We ran r2SCAN ΔSCF on r2SCAN+rVV10 geometries on an O atom (bonded to H and O; donating an H bond to O) of intact adsorbed H2O2 on hydroxylated monoclinic ZrO2(-111), with 4.5 bridging OH per nm² (coverage 0.75 per nm²) (remark: not checked against measurements; at best metastable, as a reacted form is lower; a bond of the surface opens) and found that its initial-state term of the O 1s core-level binding-energy shift relative to O with H and O neighbours in gaseous H2O2 is -0.65 eV.

When the gallium vacancy in zinc-blende GaSb [F-43m, No. 216] (charge -3, atom: Sb with 3 Ga at 2.63 to 2.64 Å, 2.3 Å from the defect) is calculated with r²SCAN, the QTAIM atomic charge of Sb in the ground state is -0.20 e and the defect-induced change in the Bader charge on antimony is 0.11 e.

We ran r2SCAN with half a core hole on an O atom (neighbours Ga at 1.83 Å (which has 4 O), Ga at 1.88 Å (4 O), Zn at 2.06 Å (4 O); 2.06 Å from the defect) at an O vacancy (charge +2; the missing O was bonded to 3 Ga; nearest metals Ga at 2.1 Å, Ga at 2.1 Å, Ga at 2.6 Å, Ga at 2.8 Å and Zn at 2.9 Å) in a-Ga-Zn-O (cation ratio Ga:Zn = 2:1) (broadened by 1 eV, energy scale aligned to the experimental peak of ZnO) (remark: not checked against measurements; a learned potential made the glass) and found that its O K-edge XANES peak cross-section (only peak) is 1.14 Mb.

We ran PBEsol on HSE06 geometries on Si on B's site next to Si on B's site in BN [F-43m] (charge +1, spin 1/2, about C2v symmetry, nucleus: N with 4 B at 1.53 to 1.57 Å, 3.92 Å from the atom with the most spin, mean of 2 alike) and found that its ¹⁴N Fermi contact hyperfine constant is 8.87 MHz, its ¹⁴N anisotropic hyperfine constant b (A∥ = a + 2b) is 0.25 MHz, its ¹⁴N nuclear quadrupole coupling constant is -0.25 MHz and its ∫(ρ↑ − ρ↓) dV over the atom's Voronoi cell is 0.006 electrons.

When interstitial vanadium (V, which isn't a vacancy) in zinc-blende SiGe [F-43m] (an ordered alloy, charge +1, spin 2, about Td symmetry, nucleus: Si with 4 Ge at 2.38 to 2.46 Å and 1 V at 2.51 Å, 2.51 Å from the atom with the most spin, mean of 4 alike) is calculated with DD-PBE0 on HSE06 geometries (remark: the ground state is unsure; a mean over unlike nuclei or directions; the isotropic part lacks core polarization), the isotropic hyperfine interaction with the ²⁹Si nucleus is 8.59 MHz and the A_dip(²⁹Si) (A∥ = A_iso + 2A_dip) is 0.44 MHz.

We ran r2SCAN+rVV10//rev-vdW-DF2 on Al(CH3)3* → Al(CH3)2* + CH3* on Al3Ti(110) with Al termination and a CH3CH(CH3)O precoverage of 3.6 per nm² (surface cell area 1.4 nm²) (remark: this method puts whole depositions too far uphill; an adsorbed state may be short-lived; the layer rearranges into a higher form than its reference, and a lower one may exist) and found that its ΔE_rxn (species adsorbed separately) is -0.58 eV.

We ran TASK on r2SCAN geometries on B-doped InGaZnO4 (R3m, 6.25% of In sites, 7.7×10²⁰ cm⁻³) (Ga and Zn on distinct layers, neutral supercell dopants, host r2SCAN lattice constants, 3m site symmetry, SOC neglected) (remark: not checked against measurements) and found that its calculated undoped host band gap is 2.672 eV.

When Zr-site co-substituted BaZrO3 perovskite (1 Zn + 2 Ta, 8-f.u. cell) (lowest-energy arrangement found, stress-free, space group P4/mmm, pseudocubic axes with a ≤ b ≤ c, single domain at 0 K, clamped strain) is calculated with r2SCAN+rVV10 with PBEsol's Born charges and ε∞ (remark: this method missed its lab check; its symmetry isn't settled), the avg. static dielectric constant κ is 53.3, the zero-frequency relative permittivity along a is 48.9, the static relative permittivity along the b axis is 55.6 and the static ε_r along c is 55.6.

We ran HSE06 on Zn on Ga's site next to Zn on Ga's site in zinc-blende GaP [F-43m] (charge -1, spin 1/2, about C2v symmetry, nucleus: P with 4 Ga at 2.36 to 2.38 Å, 7.7 Å from the atom with the most spin, mean of 2 alike) (remark: probably depends on the cell's size; the isotropic part lacks core polarization) and found that its isotropic hfcc a(³¹P) is 9.81 MHz and its axial hyperfine parameter b of phosphorus-31 (with A∥ = a + 2b) is 11.5 MHz.

When bismuth at the ruthenium position in cubic AlRu [Pm-3m, No. 221] (chemical-potential range limited by precipitation of the pure elements or by vacancies forming spontaneously, without other compounds as competing phases) is calculated with r²SCAN (remark: not checked against measurements; may not be converged with the cell's size), the heat of solution of bulk bismuth at the Ru-rich limit is 2.66 eV and the heat of solution of bulk bismuth at the Al-rich limit is 1.24 eV.

When a C atom (bonded to O and Co; C-O 1.16 Å, C-Co 1.73 Å) of intact adsorbed Co(CO)3(NO) on hydroxylated monoclinic HfO2(-111) surface (2.3 terminal OH/nm², 2.3 bridging OH/nm²) (adsorbed at an areal density of 0.76/nm²) is calculated with r2SCAN ΔSCF on r2SCAN+rVV10 geometries (remark: not checked against measurements; a bond of the surface opens), the ΔE_IS(C 1s) relative to C bonded to O and Co in gaseous Co(CO)3(NO) is -0.11 eV.

When scandium at the aluminum position adjacent to yttrium at the aluminum position in wurtzite AlN [P63mc, No. 186] (charge -1, spin 1/2, about C1 symmetry, nucleus: Al with 4 N at 1.87 to 1.90 Å, 5.31 Å from the atom with the most spin) is calculated with HSE06 (remark: the isotropic part lacks core polarization), the smallest-magnitude principal component of A(²⁷Al) is 23.1 MHz, the principal ²⁷Al hyperfine coupling of second-largest magnitude is 23.1 MHz and the largest-magnitude principal value of the ²⁷Al hyperfine tensor is 26.4 MHz.